First-principles data

crystal  space group  experiment  theory  result
SiSe (silicon monoselenide)  Pnma  -  r2SCAN+rVV10  density 4.11 g/cm³; cohesive energy 3.91 eV/atom; states at Fermi level 0.035 per eV per atom
TaNi  R3̄m  -  r2SCAN meta-GGA  density 14.26 g/cm³; energy above competing phases 28 meV/atom; cohesive energy 6.56 eV/atom; states at Fermi level 0.80 per eV per atom
ScTiSb  P4/nmm  -  r2SCAN meta-GGA  density 5.66 g/cm³; energy above competing phases -17 meV/atom; cohesive energy 4.57 eV/atom; states at Fermi level 0.73 per eV per atom
2H delafossite copper aluminum oxide  -  CuAlO2 (rhombohedral, R-3m): density = 5.104 g/cm³ (X-ray)  r2SCAN meta-GGA  density 5.14 g/cm³; energy above competing phases -27 meV/atom; cohesive energy 5.58 eV/atom
MgNi₄Ga₃  R3̄m  -  GGA-PBEsol  density 7.97 g/cm³; energy above competing phases 23 meV/atom; states at Fermi level 0.42 per eV per atom
YBiTe₃  R3m  YBiTe3 (Bi2Te2S type, R-3m): density = 6.78 g/cm³ (directly measured density)  r2SCAN+D4  density 6.48 g/cm³; energy above competing phases 27 meV/atom
Nb₃B₄  Immm  density = 7.32 g/cm³ (X-ray)  r2SCAN meta-GGA  density 7.30 g/cm³; energy above competing phases -6 meV/atom; cohesive energy 7.11 eV/atom; states at Fermi level 0.28 per eV per atom
HfMoTc₂  Fm3̄m  -  r2SCAN meta-GGA  density 12.24 g/cm³; energy above competing phases -12 meV/atom; cohesive energy 6.45 eV/atom; states at Fermi level 0.35 per eV per atom
Hf₄GaC₂  Cmcm  -  r2SCAN meta-GGA  density 12.19 g/cm³; energy above competing phases 35 meV/atom; cohesive energy 7.05 eV/atom; states at Fermi level 0.41 per eV per atom
δ′-strontium metasilicate  P2₁/c  SrSiO3 (monoclinic, C2/c): density = 3.65 g/cm³  r2SCAN meta-GGA  density 3.98 g/cm³; energy above competing phases 26 meV/atom; cohesive energy 6.24 eV/atom
tetragonal thallium indium diselenide  -  density = 7.18 g/cm³ (tetragonal, single crystal, 293 K)  r2SCAN meta-GGA  density 6.87 g/cm³; energy above competing phases -41 meV/atom; cohesive energy 3.06 eV/atom
ZnBe2Se3  Cc  -  r2SCAN meta-GGA  density 4.69 g/cm³; energy above competing phases 14 meV/atom; cohesive energy 3.67 eV/atom
Zn₃SeS₂  Cc  -  r2SCAN meta-GGA  density 4.56 g/cm³; energy above competing phases 6 meV/atom; cohesive energy 3.06 eV/atom
BaPaO₃  Pm3̄m  -  r2SCAN meta-GGA  density 7.64 g/cm³; energy above competing phases 57 meV/atom; cohesive energy 6.84 eV/atom
Cu₃Ga  P6₃/mmc  -  r2SCAN meta-GGA  density 8.91 g/cm³; energy above competing phases -4 meV/atom; cohesive energy 3.74 eV/atom; states at Fermi level 0.30 per eV per atom
Sc₃TaN₄  P6₃/mmc  -  r2SCAN meta-GGA  density 7.02 g/cm³; energy above competing phases 6 meV/atom; cohesive energy 6.92 eV/atom; states at Fermi level 0.06 per eV per atom
SbSiTe3  R-3  -  r2SCAN meta-GGA  density 5.18 g/cm³; energy above competing phases -19 meV/atom; cohesive energy 2.95 eV/atom
CoBe₃  I4/mmm  -  r2SCAN+rVV10  density 4.31 g/cm³; energy above competing phases -43 meV/atom; cohesive energy 4.38 eV/atom; states at Fermi level 0.10 per eV per atom
SrMg₅Sb₄  P3̄m1  -  r2SCAN meta-GGA  density 4.09 g/cm³; energy above competing phases 15 meV/atom; cohesive energy 2.77 eV/atom
Y4Ga2O  I4/mmm  -  r2SCAN meta-GGA  density 5.25 g/cm³; energy above competing phases 69 meV/atom; cohesive energy 4.89 eV/atom; states at Fermi level 0.25 per eV per atom
Hf₂CN  P4/mmm  -  r2SCAN meta-GGA  density 13.22 g/cm³; energy above competing phases 12 meV/atom; cohesive energy 7.84 eV/atom; states at Fermi level 0.21 per eV per atom
Ti5Al2C3  R-3m  -  r2SCAN meta-GGA  density 4.16 g/cm³; energy above competing phases 0 meV/atom; cohesive energy 6.19 eV/atom; states at Fermi level 0.31 per eV per atom
ordered Mg₀.₇₅Zn₀.₂₅Te  P4̄3m  -  r2SCAN meta-GGA  density 4.15 g/cm³; energy above competing phases 15 meV/atom; cohesive energy 2.88 eV/atom
La₃AlGe  Fmmm  -  r2SCAN meta-GGA  density 5.99 g/cm³; energy above competing phases 44 meV/atom; cohesive energy 4.46 eV/atom; states at Fermi level 0.55 per eV per atom
Sc₃MnC₄  Immm  -  r2SCAN meta-GGA  density 4.33 g/cm³; energy above competing phases -32 meV/atom; cohesive energy 6.27 eV/atom; states at Fermi level 0.25 per eV per atom
Bi2SeS2  Pnma  -  r2SCAN+D4  density 6.92 g/cm³; energy above competing phases 13 meV/atom
Sr2AlSbO6  Fm-3m  -  r2SCAN meta-GGA  density 5.94 g/cm³; energy above competing phases -28 meV/atom; cohesive energy 5.46 eV/atom
Mn₄FeGa  C2/m  -  r2SCAN meta-GGA  density 7.16 g/cm³; energy above competing phases 1 meV/atom; cohesive energy 3.51 eV/atom; states at Fermi level 0.40 per eV per atom
MnCo₂Ga₈  Cmmm  -  r2SCAN meta-GGA  density 6.81 g/cm³; energy above competing phases 38 meV/atom; cohesive energy 3.37 eV/atom; states at Fermi level 0.34 per eV per atom
Ir₂HfSi  Pnma  -  r2SCAN meta-GGA  density 15.97 g/cm³; energy above competing phases 38 meV/atom; cohesive energy 7.30 eV/atom; states at Fermi level 0.54 per eV per atom
rock-salt hafnium carbide  -  density = 12.6 g/cm³ (NaCl type), cohesive energy = 8.505 eV per atom (NaCl type)  r2SCAN meta-GGA  density 12.66 g/cm³; energy above competing phases -79 meV/atom; cohesive energy 8.07 eV/atom; states at Fermi level 0.12 per eV per atom
Ba₃GaO₅  I4/mcm  -  r2SCAN meta-GGA  density 6.02 g/cm³; energy above competing phases 57 meV/atom; cohesive energy 5.09 eV/atom; states at Fermi level 0.58 per eV per atom